First-principles data

| crystal | symmetry | method | result |
|---|---|---|---|
| Au5Pd5Fe2 | #12 | DFT-r2SCAN | mean atoms-in-molecules (AIM) basin volume for Fe 10.8 Å³; mean atoms-in-molecules (AIM) basin volume for Pd 15.5 Å³; mean atoms-in-molecules (AIM) basin volume for Au 17.7 Å³ |
| Nb4RbBr11 | #51 | r2SCAN+rVV10 | mean atoms-in-molecules (AIM) basin volume for Rb 29.7 Å³; mean atoms-in-molecules (AIM) basin volume for Nb 14.4 Å³; mean atoms-in-molecules (AIM) basin volume for Br 30.8 Å³ |
| Rb6Ti2O7 | P21/c | DFT-r2SCAN | mean atoms-in-molecules (AIM) basin volume for Rb 26.7 Å³; mean atoms-in-molecules (AIM) basin volume for Ti 8.4 Å³; mean atoms-in-molecules (AIM) basin volume for O 19.5 Å³ |
| C12H8N4O9 | #2 | r2SCAN+rVV10 | mean atoms-in-molecules (AIM) basin volume for C 9.0 Å³; mean atoms-in-molecules (AIM) basin volume for H 4.2 Å³; mean atoms-in-molecules (AIM) basin volume for O 16.2 Å³; mean atoms-in-molecules (AIM) basin volume for N 8.7 Å³ |
| Zn4AsNI2 | #82 | DFT-r2SCAN | mean atoms-in-molecules (AIM) basin volume for Zn 15.7 Å³; mean atoms-in-molecules (AIM) basin volume for As 27.8 Å³; mean atoms-in-molecules (AIM) basin volume for N 15.4 Å³; mean atoms-in-molecules (AIM) basin volume for I 40.4 Å³ |
| BaAg2SbSe4 | I222 | r2SCAN+rVV10 | mean atoms-in-molecules (AIM) basin volume for Ag 22.6 Å³; mean atoms-in-molecules (AIM) basin volume for Ba 27.7 Å³; mean atoms-in-molecules (AIM) basin volume for Sb 23.5 Å³; mean atoms-in-molecules (AIM) basin volume for Se 32.2 Å³ |
| TlCeHgSe3 | Cmcm | r2SCAN+rVV10 | mean atoms-in-molecules (AIM) basin volume for Tl 30.4 Å³; mean atoms-in-molecules (AIM) basin volume for Ce 20.9 Å³; mean atoms-in-molecules (AIM) basin volume for Hg 23.6 Å³; mean atoms-in-molecules (AIM) basin volume for Se 32.9 Å³ |
| TlMg3Li6 | #11 | DFT-r2SCAN | mean atoms-in-molecules (AIM) basin volume for Li 4.2 Å³; mean atoms-in-molecules (AIM) basin volume for Mg 39.7 Å³; mean atoms-in-molecules (AIM) basin volume for Tl 53.8 Å³ |
| RhMnCa2O6 | #11 | r2SCAN+U | mean atoms-in-molecules (AIM) basin volume for Ca 10.9 Å³; mean atoms-in-molecules (AIM) basin volume for Mn 6.8 Å³; mean atoms-in-molecules (AIM) basin volume for Rh 10.6 Å³; mean atoms-in-molecules (AIM) basin volume for O 11.6 Å³ |
| Cr2NiRu | I4/mmm | DFT-r2SCAN | mean atoms-in-molecules (AIM) basin volume for Cr 10.4 Å³; mean atoms-in-molecules (AIM) basin volume for Ni 12.4 Å³; mean atoms-in-molecules (AIM) basin volume for Ru 16.8 Å³ |
| β-ErH2 | Fm-3m | DFT-r2SCAN | mean atoms-in-molecules (AIM) basin volume for Er 15.9 Å³; mean atoms-in-molecules (AIM) basin volume for H 8.6 Å³ |
| Cs8Br4Cl3 | C2/m | r2SCAN+rVV10 | mean atoms-in-molecules (AIM) basin volume for Cs 44.2 Å³; mean atoms-in-molecules (AIM) basin volume for Br 47.9 Å³; mean atoms-in-molecules (AIM) basin volume for Cl 42.2 Å³ |
| Zn3AgLa3 | #44 | DFT-r2SCAN | mean atoms-in-molecules (AIM) basin volume for La 26.5 Å³; mean atoms-in-molecules (AIM) basin volume for Ag 25.6 Å³; mean atoms-in-molecules (AIM) basin volume for Zn 24.3 Å³ |
| C14H10Ag2N2O9 | C2/c | r2SCAN+rVV10 | mean atoms-in-molecules (AIM) basin volume for Ag 20.3 Å³; mean atoms-in-molecules (AIM) basin volume for C 9.2 Å³; mean atoms-in-molecules (AIM) basin volume for O 15.5 Å³; mean atoms-in-molecules (AIM) basin volume for N 7.1 Å³; mean atoms-in-molecules (AIM) basin volume for H 4.7 Å³ |
| Ir3Y5 | #193 | DFT-r2SCAN | mean atoms-in-molecules (AIM) basin volume for Y 16.8 Å³; mean atoms-in-molecules (AIM) basin volume for Ir 34.4 Å³ |
| C4H20MnN4O18V6 | #2 | r2SCAN+U+rVV10 | mean atoms-in-molecules (AIM) basin volume for N 11.7 Å³; mean atoms-in-molecules (AIM) basin volume for H 3.6 Å³; mean atoms-in-molecules (AIM) basin volume for Mn 9.7 Å³; mean atoms-in-molecules (AIM) basin volume for V 7.7 Å³; mean atoms-in-molecules (AIM) basin volume for C 7.7 Å³; mean atoms-in-molecules (AIM) basin volume for O 16.9 Å³ |
| SnCrAlO6 | #102 | r2SCAN+U | mean atoms-in-molecules (AIM) basin volume for Al 3.2 Å³; mean atoms-in-molecules (AIM) basin volume for Cr 6.4 Å³; mean atoms-in-molecules (AIM) basin volume for Sn 9.6 Å³; mean atoms-in-molecules (AIM) basin volume for O 11.9 Å³ |
| AcLa2Cs3S6 | #12 | r2SCAN+rVV10 | mean atoms-in-molecules (AIM) basin volume for Cs 38.2 Å³; mean atoms-in-molecules (AIM) basin volume for La 21.8 Å³; mean atoms-in-molecules (AIM) basin volume for Ac 25.2 Å³; mean atoms-in-molecules (AIM) basin volume for S 35.5 Å³ |
| ordered In0.25Ga0.75 | #225 | DFT-r2SCAN | mean atoms-in-molecules (AIM) basin volume for In 22.0 Å³; mean atoms-in-molecules (AIM) basin volume for Ga 19.8 Å³ |
| C14H16Ag2F6N6O8S2 | #12 | r2SCAN+rVV10 | mean atoms-in-molecules (AIM) basin volume for Ag 21.2 Å³; mean atoms-in-molecules (AIM) basin volume for C 8.6 Å³; mean atoms-in-molecules (AIM) basin volume for O 17.6 Å³; mean atoms-in-molecules (AIM) basin volume for N 13.6 Å³; mean atoms-in-molecules (AIM) basin volume for H 4.8 Å³; mean atoms-in-molecules (AIM) basin volume for S 4.8 Å³ |
| Rh4Hf3Si4 | #71 | DFT-r2SCAN | mean atoms-in-molecules (AIM) basin volume for Hf 13.3 Å³; mean atoms-in-molecules (AIM) basin volume for Rh 18.0 Å³; mean atoms-in-molecules (AIM) basin volume for Si 14.3 Å³ |
| RuCr4Nb5 | #123 | DFT-r2SCAN | mean atoms-in-molecules (AIM) basin volume for Nb 15.3 Å³; mean atoms-in-molecules (AIM) basin volume for Cr 13.9 Å³; mean atoms-in-molecules (AIM) basin volume for Ru 18.6 Å³ |
| Ir2TiZrSb2 | #6 | DFT-r2SCAN | mean atoms-in-molecules (AIM) basin volume for Zr 14.1 Å³; mean atoms-in-molecules (AIM) basin volume for Ti 10.9 Å³; mean atoms-in-molecules (AIM) basin volume for Ir 24.9 Å³; mean atoms-in-molecules (AIM) basin volume for Sb 23.3 Å³ |
| CsTlSe2O8 | #148 | DFT-r2SCAN | mean atoms-in-molecules (AIM) basin volume for Cs 37.2 Å³; mean atoms-in-molecules (AIM) basin volume for Tl 15.3 Å³; mean atoms-in-molecules (AIM) basin volume for Se 8.6 Å³; mean atoms-in-molecules (AIM) basin volume for O 16.9 Å³ |